Computed values

Within PBEsol on rescaled r2SCAN geometries, a freestanding (112) thin film (t = 0.66 nm) of tetragonal niobium monophosphide (NbP) (No. 109) (asymmetric slab of 6 atomic layers, ordered F adlayer of 3.4 atoms/nm² on the Nb-terminated top surface, T = 300 K, transport along [1$\bar{1}$0]) (remark: not checked against measurements; functionals differ widely on its moments) is found to have a ballistic conductance per width (Fermi level shifted by -0.2 eV) of 1.54 G₀/nm, a ballistic conductance per width (Fermi level shifted by -0.1 eV) of 2.14 G₀/nm, a ballistic conductance per width (Fermi level shifted by +0.1 eV) of 3.88 G₀/nm and a ballistic conductance per width (Fermi level shifted by +0.2 eV) of 3.41 G₀/nm.
Within PBEsol on rescaled r2SCAN geometries, a freestanding (10$\bar{1}$0) thin film (t = 0.8 nm) of trigonal Pt$_{2}$Al$_{3}$ (No. 164) (conduction along [0001] at 300 K, 7 layers of atoms, each face ending in aluminum) (remark: not checked against measurements) is found to have a ballistic conductance per width (Fermi level shifted by -0.2 eV) of 2.47 G₀/nm, a ballistic conductance per width (Fermi level shifted by -0.1 eV) of 2.39 G₀/nm, a ballistic conductance per width (Fermi level shifted by +0.1 eV) of 2.40 G₀/nm and a ballistic conductance per width (Fermi level shifted by +0.2 eV) of 2.83 G₀/nm.
A freestanding (112) thin film (t = 0.41 nm) of tetragonal diplatinum silicide (Pt$_{2}$Si) (No. 139) (conduction along [1$\bar{1}$0] at 300 K, 2 atomic planes thick) was studied in PBEsol + non-self-consistent spin-orbit coupling on rescaled r2SCAN geometries (remark: not checked against measurements), where its ballistic conductance per width equals 2.57 G₀/nm, its ballistic conductance per cross-sectional area equals 0.491 ×10¹⁵ S/m², its ratio to the bulk's ballistic conductance per area equals 0.953 and its ratio to the bulk's conductivity (at the same constant relaxation time) equals 0.493.
A freestanding (10$\bar{1}$0) thin film (t = 0.72 nm) of hexagonal rhenium (Re) (No. 194) (6-atomic-layer slab, Re termination on both sides, each cut 0.80 Å above the adjacent layer, 300 K, current ∥ [1$\bar{2}$10]) was studied in PBEsol + non-self-consistent spin-orbit coupling on rescaled r2SCAN geometries (remark: not checked against measurements), where its ballistic conductance per width (Fermi level shifted by -0.2 eV) equals 12.2 G₀/nm, its ballistic conductance per width (Fermi level shifted by -0.1 eV) equals 11.5 G₀/nm, its ballistic conductance per width (Fermi level shifted by +0.1 eV) equals 10.5 G₀/nm and its ballistic conductance per width (Fermi level shifted by +0.2 eV) equals 11.0 G₀/nm.
Within r2SCAN, a freestanding (11$\bar{2}$0) thin film (t = 0.68 nm) of hexagonal elemental ruthenium (Ru) (No. 194) (5 layers of atoms, upper face decorated with ordered nitrogen adatoms (5 nm⁻²), J ∥ [0001], T = 300 K) (remark: not checked against measurements; magnetic here, unlike the bulk, perhaps spuriously; functionals differ widely on its moments) is found to have a ballistic conductance per width of 8.49 G₀/nm, a ballistic conductance per cross-sectional area of 0.971 ×10¹⁵ S/m², a ratio to the bulk's ballistic conductance per area of 0.578, a ratio to the bulk's conductivity (at the same constant relaxation time) of 0.224, a share of the ballistic conductance in the majority spin channel of 55 % and a ratio to the clean film's ballistic conductance (along the same crystal direction) of 0.875.
A freestanding (112) thin film (t = 0.68 nm) of tetragonal niobium monoarsenide (NbAs) (No. 109) (asymmetric slab of 6 atomic layers, ordered Cl adlayer of 3.2 atoms/nm² on the Nb-terminated top surface, T = 300 K, transport along [11$\bar{1}$]) was studied in PBEsol on rescaled r2SCAN geometries (remark: not checked against measurements; functionals differ widely on its moments), where its ballistic conductance per width (Fermi level shifted by -0.2 eV) equals 1.46 G₀/nm, its ballistic conductance per width (Fermi level shifted by -0.1 eV) equals 2.73 G₀/nm, its ballistic conductance per width (Fermi level shifted by +0.1 eV) equals 2.30 G₀/nm and its ballistic conductance per width (Fermi level shifted by +0.2 eV) equals 2.00 G₀/nm.
A free-standing 0.43 nm thick (11-20) film of Al3Ir (P63/mmc) (2 atomic layers, 300 K, current along [0001]) was studied in RPBE on rescaled r2SCAN geometries (remark: not checked against measurements), where its ballistic conductance per width equals 2.86 G₀/nm, its ballistic conductance per cross-sectional area equals 0.513 ×10¹⁵ S/m², its ratio to the bulk's ballistic conductance per area equals 1.36 and its ratio to the bulk's conductivity (at the same constant relaxation time) equals 1.37.
A freestanding (010) thin film (t = 0.46 nm) of orthorhombic rhodium monosilicide (RhSi) (No. 62) (conduction along [001] at 300 K, 3 atomic planes thick) was studied in RPBE on rescaled r2SCAN geometries (remark: not checked against measurements; functionals differ widely on its moments), where its ballistic conductance per width (Fermi level shifted by -0.2 eV) equals 3.51 G₀/nm, its ballistic conductance per width (Fermi level shifted by -0.1 eV) equals 3.63 G₀/nm, its ballistic conductance per width (Fermi level shifted by +0.1 eV) equals 3.51 G₀/nm and its ballistic conductance per width (Fermi level shifted by +0.2 eV) equals 3.35 G₀/nm.
Within RPBE on rescaled r2SCAN geometries, a freestanding (110) thin film (t = 1.13 nm) of cubic zirconium(III) nitride (ZrN) (No. 225) (conduction along [001] at 300 K, 7 atomic planes thick) (remark: not checked against measurements) is found to have a ballistic conductance per width of 11.6 G₀/nm, a ballistic conductance per cross-sectional area of 0.789 ×10¹⁵ S/m², a ratio to the bulk's ballistic conductance per area of 0.766, a ratio to the bulk's conductivity (at the same constant relaxation time) of 0.554 and a share of the ballistic conductance in the majority spin channel of 50 %.
Within RPBE on rescaled r2SCAN geometries, a freestanding (001) thin film (t = 2.98 nm) of orthorhombic titanium disilicide (TiSi$_{2}$) (No. 70) (a < b < c setting, 14 atomic layers thick, ordered N adlayer on the top surface at 5.1 atoms/nm², T = 300 K, transport along [1$\bar{1}$0]) (remark: not checked against measurements; functionals differ widely on its moments) is found to have a ballistic conductance per width of 18.3 G₀/nm, a ballistic conductance per cross-sectional area of 0.469 ×10¹⁵ S/m², a ratio to the bulk's ballistic conductance per area of 0.765, a ratio to the bulk's conductivity (at the same constant relaxation time) of 0.543 and a ratio to the clean film's ballistic conductance (along the same crystal direction) of 1.00.
Within r2SCAN, a freestanding (0001) thin film (t = 1.39 nm) of hexagonal titanium (Ti) (No. 194) (conduction along [11$\bar{2}$0] at 300 K, 6 atomic planes thick) (remark: not checked against measurements; magnetic here, unlike the bulk, perhaps spuriously; functionals differ widely on its moments) is found to have a ballistic conductance per width of 9.91 G₀/nm, a ballistic conductance per cross-sectional area of 0.552 ×10¹⁵ S/m², a ratio to the bulk's ballistic conductance per area of 0.901, a ratio to the bulk's conductivity (at the same constant relaxation time) of 0.798 and a share of the ballistic conductance in the majority spin channel of 59 %.
A freestanding (100) thin film (t = 0.88 nm) of cubic tantalum(III) nitride (TaN) (No. 225) (conduction along [001] at 300 K, 4 atomic planes thick) was studied in r2SCAN (remark: not checked against measurements), where its ballistic conductance per width equals 14.4 G₀/nm, its ballistic conductance per cross-sectional area equals 1.27 ×10¹⁵ S/m², its ratio to the bulk's ballistic conductance per area equals 0.856 and its ratio to the bulk's conductivity (at the same constant relaxation time) equals 0.804.
A freestanding (110) thin film (t = 1.3 nm) of cubic scandium trialuminide (Al$_{3}$Sc) (No. 221) (9 atomic layers, Al-terminated on both sides, ordered O adlayer of 4.2 atoms/nm² on the top surface, T = 300 K, transport along [001]) was studied in r2SCAN (remark: not checked against measurements), where its ballistic conductance per width (Fermi level shifted by -0.2 eV) equals 8.39 G₀/nm, its ballistic conductance per width (Fermi level shifted by -0.1 eV) equals 8.47 G₀/nm, its ballistic conductance per width (Fermi level shifted by +0.1 eV) equals 6.76 G₀/nm and its ballistic conductance per width (Fermi level shifted by +0.2 eV) equals 6.50 G₀/nm.
A freestanding (010) thin film (t = 3 nm) of orthorhombic nickel monosilicide (NiSi) (No. 62) (18 layers of atoms, upper face decorated with ordered hydrogen adatoms (3.5 nm⁻²), J ∥ [001], T = 300 K) was studied in PBEsol on rescaled r2SCAN geometries (remark: not checked against measurements), where its ballistic conductance per width (Fermi level shifted by -0.2 eV) equals 13.5 G₀/nm, its ballistic conductance per width (Fermi level shifted by -0.1 eV) equals 14.1 G₀/nm, its ballistic conductance per width (Fermi level shifted by +0.1 eV) equals 13.7 G₀/nm and its ballistic conductance per width (Fermi level shifted by +0.2 eV) equals 14.2 G₀/nm.
Within r2SCAN, a free-standing 1.76 nm thick (100) film of Nb3Al (Pm-3n) (13 atomic layers, both faces Al/Nb-terminated, 300 K, current along the more conductive in-plane <100> axis) (remark: not checked against measurements; magnetic here, unlike the bulk, perhaps spuriously; functionals differ widely on its moments) is found to have a ballistic conductance per width (Fermi level shifted by -0.2 eV) of 9.76 G₀/nm, a ballistic conductance per width (Fermi level shifted by -0.1 eV) of 9.08 G₀/nm, a ballistic conductance per width (Fermi level shifted by +0.1 eV) of 9.60 G₀/nm and a ballistic conductance per width (Fermi level shifted by +0.2 eV) of 9.49 G₀/nm.
A free-standing 1.18 nm thick (100) film of Mo3Al (Pm-3n) (9 atomic layers, both faces Al/Mo-terminated, 300 K, current along the more conductive in-plane <100> axis) was studied in RPBE on rescaled r2SCAN geometries (remark: not checked against measurements), where its ballistic conductance per width (Fermi level shifted by -0.2 eV) equals 10.5 G₀/nm, its ballistic conductance per width (Fermi level shifted by -0.1 eV) equals 11.9 G₀/nm, its ballistic conductance per width (Fermi level shifted by +0.1 eV) equals 12.1 G₀/nm and its ballistic conductance per width (Fermi level shifted by +0.2 eV) equals 11.8 G₀/nm.